Computed values

1. cubic Rh in Fm3̄m, cubic, substitutional Ru: LAK + defect scattering theory dρ_0/dc (c → 0) 0.542 μΩ cm per at.%
2. aqueous Si-Si cleavage reaction between H₃PO₄ and the SiH(SiH₃)(OH)-SiH₃ cluster model of silicon, reactants plus 3 explicit H2O, etchant conc. 1 M, direct non-adduct route: r2SCAN-D4/SMD//B3LYP-D4 (remark: this method missed its lab check; the change with temperature is unreliable) log10 of the reaction rate per bond in 1/s from the Eyring equation at 80 °C with 1 M etchant -4.6, log10 of the reaction rate per bond in 1/s from the Eyring equation at 160 °C with 1 M etchant -3.4
3. elementary step MoOCl₄(ads) + Si(ads) → MoOCl₃(ads) + SiCl(ads) on the Si-terminated (110) surface of Mo₅Si₃: r2SCAN+rVV10//rev-vdW-DF2 (remark: the same calculation in rev-vdW-DF2 missed its lab check) energy barrier measured from the isolated adsorbed reactants 1.09 eV
4. BN in P63/mmc, layered hexagonal structure, in tension along [0001], other stresses relaxed: r2SCAN+rVV10 minimum eigenvalue of the acoustic tensor at 12.5% tensile strain -0.1 GPa
5. solute H₄P₂O₇ in liquid H2O, singlet, closed by a hydrogen bond from an acidic OH to another of its oxygens, protonated at phosphoryl O ×4; ligand, in any protonation state: pyrophosphate: ωB97M-V/SMD//B3LYP-D4 with 12 explicit outer waters (remark: a species often fell apart among outer waters) average net IAO charge on all outer waters combined 0.35 e
6. clean α-Al₂O₃(0001) slab, C atom (in C5H7O2; bonded to 3 H and C; one of 2 alike) of reacted acetylacetone (enol) (split into C5H7O2 (on Al) and H (on O)), surface coverage 0.73 nm⁻²: HSE06 ΔSCF on r2SCAN+rVV10 geometries (remark: not checked against measurements; other products may be lower) C 1s core-level shift with respect to C bound to 3 H and one C in gas-phase acetylacetone, 1.50 Å from its non-hydrogen neighbour -0.54 eV
7. capacitor at V = 0 (film: wurtzite AlN (0001), both electrodes: TiN (111) with N termination), 8 cation planes thick, rock-salt TiN strained to fit the film, abrupt single-domain model, at the interface that the polarization points toward: r2SCAN+rVV10 (remark: not checked against measurements; an electrode reconstructed) interface distance d from the film's terminal cations to the electrode's first atomic layer 1.89 angstrom, out-of-plane buckling of the electrode's atomic layer adjacent to the film 0.00 angstrom, areal charge density σ of the nearer electrode half from Bader analysis -6.56 e/nm², average atoms-in-molecules (AIM) charge q(N) of the film's outermost nitrogen -2.39 e, maximum vertical offset Δz of the film's N from its outermost cations (positive toward the electrode) -0.59 angstrom
8. perovskite CaTiO3, (001) film clamped to the lattice of SrVO3, space group P21/m, pseudocubic axes a ≤ b: PBEsol on r2SCAN+rVV10 geometries (remark: this method missed its lab check) aa component of the electronic dielectric tensor 6.29, electronic dielectric constant ε_∞ along b 6.29, optical dielectric constant along the c axis 6.29
9. interstitial F at the (112)[1-10] symmetric tilt grain boundary in θ-CuAl2, most stable site, one solute atom per 0.83 nm²: r2SCAN minimum F-Al distance from the solute 1.78 angstrom, fluorine solute atomic volume from Voronoi analysis 13.7 Å³
10. Si–Si bond rupture in aqueous medium with F⁻ as the etching species (silicon represented by the cluster Si(SiH₃)₂(OH)–SiH₃), plus 3 explicit H2O, etchant conc. 1 M, proceeding associatively: r2SCAN-D4/SMD//B3LYP-D4 (remark: this method missed its lab check) ΔG‡ at 25 °C (maximum rise in G from the reactants or any prior minimum) 71.6 kJ/mol, log10 of the reaction rate per bond in 1/s from the Eyring equation at 25 °C with 1 M etchant 0.3
11. cubic RuSi in Pm3̄m, cubic, slip by 1/2[1-11] on (110): LDA on r2SCAN geometries (remark: not checked against measurements) GSFE at full slip (normal relaxation only) 1568 mJ/m²
12. NH₂_ads + O_ads → NH_ads + OH_ads over IrSi(011) with Si termination (cell axes b < a < c): optB88-vdW//rev-vdW-DF2 (remark: not checked against measurements) reaction energy at infinite separation of the adsorbed species 0.10 eV